DFT results

Formula, Symmetry, System, Method, Number of broken bonds per unit area [per nm²], P-wave modulus perpendicular to the plane [GPa]
tetragonal WSi₂, I4/mmm, "cleavage on the (103) plane, C11b structure, cut between atomic planes 2.00 Å apart, with W and Si outermost on both sides", DFT (r2SCAN), 45.2, 544
cubic Cu, Fm-3m, "cleavage on the (110) plane, cut between atomic planes 1.26 Å apart", DFT (r2SCAN), 66.5, 264
Al2O3, R-3c, "cleavage on the (10-10) plane, corundum-type structure, cut between atomic planes 1.15 Å apart, with O outermost on both sides", DFT (r2SCAN), 25.9, 505
cubic RuAl, Pm-3m, "cleavage on the (211) plane, cut between atomic planes 1.22 Å apart, with Ru and Al outermost on both sides", DFT (r2SCAN), 73.5, 386